Simulation summary

amorphous In-Ga-Zn-O (In:Ga:Zn = 1:1:2), O atom (bonded to 1 Ga and 2 Zn; to 1 In, 1 Ga and 2 Zn without the defect; 2.88 Å from the defect) at an O vacancy holding one H (charge -1; as H on metal; the missing O was bonded to 2 In and 2 Zn; nearest metals In at 1.7 Å, Zn at 1.9 Å, Zn at 2.0 Å, Zn at 2.6 Å and Zn at 3.3 Å); r2SCAN meta-GGA (remark: not checked against measurements; a learned potential made the glass; it may ionize in a larger cell; metals trap two of the electrons, and in HSE06 such forms are almost never as stable as charge +1; includes a lasting rearrangement of the glass; without the cell's charged background, about 0.2 eV higher per unit of positive charge; with the core hole its sign may differ); O 1s binding energy shift without final-state effects, relative to the O average in the defect-free film -0.12 eV; ΔEB(O 1s, initial state) with respect to the same site in the defect-free cell -0.35 eV
gas-phase dissociative electron attachment e⁻ + GaCl2(NHtBu) → GaCl(NHtBu)⁻ + Cl; PBE0-D3(BJ)//ωB97X-D3(BJ) (remark: not checked against measurements); thermochemical threshold Eth(0 K) 2.06 eV
amorphous InGaZnO4 quenched at 3 K/ps, Zn atom (neighbours O at 1.98, 1.99, 2.02 and 2.09 Å; H at 1.77 Å; nearest metal In at 2.97 Å; 1.77 Å from the defect) at interstitial H (charge 0; as H on metal; nearest metals Zn at 1.8 Å, Ga at 2.1 Å, Ga at 2.4 Å, Ga at 2.6 Å and Ga at 3.3 Å); HSE06 on r2SCAN geometries (remark: a learned potential made the glass; the structure isn't a minimum in HSE06; the isotropic part lacks core polarization; this form is never the stable one in HSE06); isotropic part of the ⁶⁷Zn hyperfine interaction -33.8 MHz; principal ⁶⁷Zn HFCC (smallest in magnitude) -18.4 MHz; ⁶⁷Zn hyperfine tensor eigenvalue of second-largest magnitude -39.7 MHz; principal ⁶⁷Zn hyperfine coupling constant of largest magnitude -43.3 MHz
NbAl3 [I4/mmm], random vacancies on the Nb sublattice, D022 structure, 3.1 per 100 lattice sites, or 12% of the Nb sites; DFT (PBEsol); density of states at the Fermi level 0.19 states/(eV atom)
trigonally bonded (sp²) a-BN, one Ne atom; rev-vdW-DF2 on r2SCAN+rVV10 geometries (remark: not checked against measurements; the glass is a bond-switching model); median Ea for permeation (highest transition state on the easiest route through the glass vs. the free gas, n = 5 cells) 1.53 eV
oxygen vacancy in amorphous indium–gallium–zinc oxide (In:Ga:Zn atomic ratio 3:1:2), 168-atom sample no. 4; HSE06 (relaxed in HSE06) (remark: a learned potential made the glass; not checked against measurements; corrected for the glass's own relaxation); activation energy for long-range migration out of the deepest trap site, charge +2 1.75 eV
a-TiO2 with a surface OH coverage of 4.1 per nm², reaction O-H* + HfCl4 → O-HfCl3* + HCl at a full inhibitor layer of pyridine (bound by pyridine + H* → C5H6N*; 1.4 per nm²), 1.46 nm² cell, gas at 10 Pa; transition-state theory on rev-vdW-DF2//r2SCAN+rVV10 (remark: not checked against measurements; from a constrained structure, not a true saddle; includes a rearrangement of the surface; one patch of a glass that a learned potential made; the reference layer relaxed to a lower form; with estimated vibrations); Arrhenius activation energy at 250 °C, relative to the adsorbed state 0.30 eV; lg(k/s⁻¹) for the reaction starting from the adsorbed state, 250 °C 10.2; log10 of the reaction probability at 250 °C 0.0
RhSi [Pnma], free-standing 0.47 nm diameter [001] nanowire, 8 atoms per repeat, as Rh4Si4; PBEsol on rescaled r2SCAN geometries (remark: partly reconstructed from the ideal cut); N(EF) (with broadening, EF within the gap) 0.0295 states/(eV atom)
amorphous SiO2 with 4.1 OH per nm², methoxo(methyl)bis(methylcyclopentadienyl)hafnium adsorbed, 1.45 nm² cell; rev-vdW-DF2//r2SCAN+rVV10 (remark: not checked against measurements; one patch of a glass that a learned potential made; the reference surface relaxed to a lower form; the slab has a lower form); adsorption energy for molecular (undissociated) adsorption, negative if favorable -1.45 eV
(110)-oriented 180° domain boundary in polar orthorhombic ZrO2, space group Pca2_1, with the tetragonal pattern reversed and the polar layers in register; HSE06 on r2SCAN+rVV10 geometries (remark: not checked against measurements); areal energy density of the domain wall 199.8 mJ/m²; energy barrier for rigid translation of the entire wall by one step, O crossing the cation plane 44.2 mJ/m²
a-In-Ga-O (cation ratio In:Ga = 1:1), Ga atom (bonded to 5 O; 3.71 Å from the defect) at an O vacancy holding two H (charge 0; as two H on metals; the missing O was bonded to 1 In and 2 Ga; nearest metals Ga at 1.9 Å, Ga at 2.0 Å, In at 2.2 Å, In at 3.2 Å and Ga at 3.2 Å); r2SCAN meta-GGA (remark: such values missed their lab check; a learned potential made the glass); ⁷¹Ga quadrupole coupling constant (C_Q) 16.5 MHz; ηQ 0.09
decomposition of adsorbed CH2CO to adsorbed CH2 and adsorbed CO on the Ir(211) surface; rev-vdW-DF2 (remark: not checked against measurements); ΔEr (each adsorbed species calculated separately) -1.27 eV
surface reaction CH3CCHC(CH3)O(ads) + O(ads) → CH3CCHC(CH2)O(ads) + OH(ads) on Mo(110); harmonic transition-state theory on optB88-vdW//rev-vdW-DF2 (remark: the same calculation in rev-vdW-DF2 missed its lab check on barriers); lg(kf/s⁻¹) at 200 °C, site-normalised, unit coverages -1.9; lg(kf/s⁻¹) at 300 °C, site-normalised, unit coverages 0.7; lg(kf/s⁻¹) at 400 °C, site-normalised, unit coverages 2.5; log10 of the reverse rate constant in s⁻¹ at 300 °C, per site at unit coverages 6.5
SiFI3(a) → SiI3(a) + F(a) on the Si-terminated (112) face of the tetragonal polymorph of MoSi2; harmonic transition-state theory on optB88-vdW//rev-vdW-DF2 (remark: the same calculation in rev-vdW-DF2 missed its lab check on barriers; the path may rise further; a lower path, on which other bonds change too, may exist; the barrier may be far too high, as the path may not begin at the reactant's lowest pose; only an estimate, as no saddle converged); log10 of the reverse rate constant in s⁻¹ at 300 °C, per site at unit coverages -7.6; log10 of the reaction probability per incident gas molecule at 300 °C -5.4
fluorinated α-Al2O3(0001), with 10.2 F per nm², reaction Al(NMe2)* + 2 F* → Al vacancy + AlF2(NMe2)(g) at a top Al atom (originally bonded to 3 F and 3 O), in a rebuilt form of the surface, 1.37 nm² cell; HSE06-D3(BJ)//r2SCAN+rVV10 (remark: not checked against measurements; the starting site has a lower form; the surface has many rebuilt forms, and lower ones may exist); energy change on desorption of the etch product 5.45 eV
reactant complex of the gas-phase insertion TiCpCl3 + SiCl2 → Ti(SiCl3)CpCl2, singlet; PBE0-D3(BJ)//ωB97X-D3(BJ) (remark: not checked against measurements); relative enthalpy ΔH at 298 K (isolated reactants taken as zero) -35.6 kJ/mol